AlGe₂Bi (I4̄2d) / r2SCAN+rVV10 / crystallographic density Dx: 5.74 g/cc / decomposition energy (negative if stable): 131 meV/atom / E_coh: 3.47 eV atom⁻¹ / N(EF): 0.03 per eV per atom
ZnInAsTe (Pmm2) / r2SCAN+rVV10 / crystallographic density Dx: 5.64 g/cc / decomposition energy (negative if stable): 38 meV/atom / E_coh: 2.88 eV atom⁻¹
L12 TaRh₃ / DFT-r2SCAN / crystallographic density Dx: 14.10 g/cc / decomposition energy (negative if stable): -104 meV/atom / E_coh: 6.72 eV atom⁻¹ / N(EF): 0.47 per eV per atom
Zr₆₃Zn (Im3̄m) / DFT-r2SCAN / crystallographic density Dx: 6.54 g/cc / decomposition energy (negative if stable): 109 meV/atom / E_coh: 5.53 eV atom⁻¹ / N(EF): 1.44 per eV per atom
Gd₂Co₂In (Cmmm) / DFT-r2SCAN / crystallographic density Dx: 8.48 g/cc / decomposition energy (negative if stable): 7 meV/atom / E_coh: 4.28 eV atom⁻¹ / N(EF): 0.57 per eV per atom
YAl₁₅As₁₆S₄₈ (Cm) / optB86b-vdW / crystallographic density Dx: 3.09 g/cc / decomposition energy (negative if stable): 53 meV/atom
Sr₇ZnW₁₆O₄₈ (Cm) / r2SCAN+U / crystallographic density Dx: 7.41 g/cc / decomposition energy (negative if stable): 90 meV/atom
Mn₅Si₄O₁₄ (P1̄) / r2SCAN+U / crystallographic density Dx: 3.48 g/cc / decomposition energy (negative if stable): 60 meV/atom
Mn₂AlSi (I4/mmm) / DFT-r2SCAN / crystallographic density Dx: 5.32 g/cc / decomposition energy (negative if stable): 33 meV/atom / E_coh: 3.99 eV atom⁻¹ / N(EF): 0.62 per eV per atom
BaAg₂S₂ (P3̄m1) / r2SCAN+rVV10 / crystallographic density Dx: 5.86 g/cc / decomposition energy (negative if stable): 15 meV/atom / E_coh: 4.00 eV atom⁻¹
ScTi₃N₄ (Pm3̄m) / r2SCAN+rVV10 / crystallographic density Dx: 5.16 g/cc / decomposition energy (negative if stable): 34 meV/atom / E_coh: 6.82 eV atom⁻¹ / N(EF): 0.38 per eV per atom
ordered ZnTe₀.₂₅Se₀.₇₅ (Pmm2) / r2SCAN+rVV10 / crystallographic density Dx: 5.47 g/cc / decomposition energy (negative if stable): 15 meV/atom / E_coh: 2.91 eV atom⁻¹
Ti₄CrBi₂ (I4/mcm), without spin polarization / DFT-r2SCAN / crystallographic density Dx: 7.82 g/cc / E_coh: 4.05 eV atom⁻¹ / N(EF): 0.311 per eV per atom
Ho2AlSi2 (Immm) / DFT-r2SCAN / crystallographic density Dx: 6.90 g/cc / decomposition energy (negative if stable): -7 meV/atom / N(EF): 0.44 per eV per atom
tetragonal silver indium sulfide / DFT-r2SCAN / crystallographic density Dx: 4.84 g/cc / decomposition energy (negative if stable): -32 meV/atom / E_coh: 3.36 eV atom⁻¹; vs observed: density = 4.97 g/cm³ (chalcopyrite)
Ba3Bi2O8 (R-3m) / DFT-r2SCAN / crystallographic density Dx: 6.59 g/cc / decomposition energy (negative if stable): 99 meV/atom / E_coh: 4.49 eV atom⁻¹